Calculated properties

Task: estimate the DD-r2SCAN result for Cl on C's site in C (Fd-3m) (net spin 2 μB at charge +1 and 3 μB at charge 0) (remark: the spin is unsure; such values missed their lab check).
Answer: emission width at 0 K (electron capture at charge +1) 0.51 eV and emission width at 0 K (hole capture at charge 0) 0.42 eV

Task: estimate the DD-r2SCAN result for Pd_Al in 2H-AlN (net spin 3 μB at charge 0 and 2 μB at charge -1) (remark: such values missed their lab check).
Answer: emission width at 0 K (electron capture at charge 0) 0.52 eV and emission width at 0 K (hole capture at charge -1) 0.49 eV

Task: estimate the DD-r2SCAN result for Fe_Si in 4H-SiC (P6₃mc) (on the hexagonal site of Si, net spin 3 μB at charge +1 and 4 μB at charge 0) (remark: the spin is unsure; such values missed their lab check).
Answer: emission width at 0 K (electron capture at charge +1) 0.37 eV

Task: estimate the HSE06 result for a nearest-neighbor Hᵢ–Oᵢ pair in monoclinic Ga₂O₃ (net spin 1 μB at charge 0 and 0 μB at charge -1, in a metastable form at charge -1) (remark: one charge is never the lowest (negative U); the host also self-traps holes; such values missed their lab check).
Answer: emission width at 0 K (hole capture at charge -1) 0.49 eV